[HSE06+D3(BJ)] SbCl5 (space group P2_1/c), at 4 GPa: electron band mass = 2.04 m0
[SCAN+rVV10] Cu4RhTa (space group F-43m): atomic volume = 12.3 Å³/atom